First-principles data

## isolated neutral Ne–Bi atom pair, lowest electronic state found, relative to the separated-atom limit
scalar-relativistic LDA results
remark: not checked against measurements
interatomic potential at 0.6 Å: 717.6 eV
interatomic potential at 0.7 Å: 425.7 eV
interatomic potential at 0.8 Å: 265.3 eV